Simulation summary

Ba<sub>3</sub>Te<sub>2</sub>S (P-3m1, No. 164), at T = 300 K / r²SCAN+rVV10 / κ<sub>lat</sub> 3.3 W/mK / lattice contribution to thermal conductivity in the isotopically pure limit 3.4 W/mK / phonon thermal conductivity for a grain size of 100 nm 2.4 W/mK / lattice component of thermal diffusivity 3.2 mm²/s / C<sub>V</sub> 1.03 MJ/(m³ K) / heat-capacity-weighted mean anharmonic linewidth relative to frequency (%) 1.7
Tm<sub>2</sub>ZnS<sub>4</sub> (Pnma, No. 62), at T = 300 K / r²SCAN / lattice thermal conductivity along the a axis 3.6 W/mK / lattice thermal conductivity κ<sub>l</sub> in the b direction 5.1 W/mK / κ<sub>L</sub> along c 4.9 W/mK
GeIrSe (P2<sub>1</sub>, No. 4), at T = 600 K / r²SCAN / κ<sub>lat</sub> 8.6 W/mK / lattice contribution to thermal conductivity in the isotopically pure limit 8.8 W/mK / phonon thermal conductivity for a grain size of 100 nm 5.3 W/mK / lattice component of thermal diffusivity 3.8 mm²/s / C<sub>V</sub> 2.25 MJ/(m³ K) / heat-capacity-weighted mean anharmonic linewidth relative to frequency (%) 0.71
MgIrTaO<sub>6</sub> (P4<sub>2</sub>nm, No. 102), at T = 600 K / r²SCAN / lattice thermal conductivity along the a axis 4.5 W/mK / lattice thermal conductivity κ<sub>l</sub> in the b direction 4.5 W/mK / κ<sub>L</sub> along c 4.5 W/mK
OsO<sub>3</sub>F<sub>2</sub> (P2<sub>1</sub>/c, No. 14), at T = 300 K / r²SCAN+rVV10 / κ<sub>lat</sub> 1.1 W/mK / lattice contribution to thermal conductivity in the isotopically pure limit 1.1 W/mK / phonon thermal conductivity for a grain size of 100 nm 1.0 W/mK / lattice component of thermal diffusivity 0.48 mm²/s / C<sub>V</sub> 2.40 MJ/(m³ K) / heat-capacity-weighted mean anharmonic linewidth relative to frequency (%) 3.7
BaAu<sub>2</sub>SiS<sub>4</sub> (I222, No. 23), at T = 300 K / r²SCAN+rVV10 / lattice thermal conductivity along the a axis 2.7 W/mK / lattice thermal conductivity κ<sub>l</sub> in the b direction 0.73 W/mK / κ<sub>L</sub> along c 1.4 W/mK
Sr<sub>4</sub>Mn<sub>3</sub>O<sub>10</sub> (Cmce, No. 64), at T = 300 K / r²SCAN+U / lattice thermal conductivity along the a axis 2.6 W/mK / lattice thermal conductivity κ<sub>l</sub> in the b direction 1.4 W/mK / κ<sub>L</sub> along c 2.0 W/mK
ScWN<sub>3</sub> (P2<sub>1</sub>/m, No. 11), at T = 600 K / r²SCAN / κ<sub>lat</sub> 7.4 W/mK / lattice contribution to thermal conductivity in the isotopically pure limit 7.4 W/mK / phonon thermal conductivity for a grain size of 100 nm 4.9 W/mK / lattice component of thermal diffusivity 2.7 mm²/s / C<sub>V</sub> 2.69 MJ/(m³ K) / heat-capacity-weighted mean anharmonic linewidth relative to frequency (%) 3.1
RbCr<sub>5</sub>S<sub>8</sub> (C2/m, No. 12), at T = 300 K / r²SCAN / κ<sub>lat</sub> 5.9 W/mK / lattice contribution to thermal conductivity in the isotopically pure limit 6.0 W/mK / phonon thermal conductivity for a grain size of 100 nm 4.3 W/mK / lattice component of thermal diffusivity 3.0 mm²/s / C<sub>V</sub> 1.94 MJ/(m³ K) / heat-capacity-weighted mean anharmonic linewidth relative to frequency (%) 1.0
ZnMn(CO<sub>3</sub>)<sub>2</sub> (R-3, No. 148), at T = 600 K / r²SCAN+U / lattice thermal conductivity along the a axis 3.0 W/mK / lattice thermal conductivity κ<sub>l</sub> in the b direction 3.0 W/mK / κ<sub>L</sub> along c 2.7 W/mK
BaGeP<sub>2</sub> (I-42d, No. 122), at T = 600 K / r²SCAN+rVV10 / lattice thermal conductivity along the a axis 1.0 W/mK / lattice thermal conductivity κ<sub>l</sub> in the b direction 1.0 W/mK / κ<sub>L</sub> along c 0.63 W/mK
SbO<sub>2</sub>F (Cc, No. 9), at T = 600 K / r²SCAN / lattice thermal conductivity along the a axis 6.5 W/mK / lattice thermal conductivity κ<sub>l</sub> in the b direction 4.7 W/mK / κ<sub>L</sub> along c 5.5 W/mK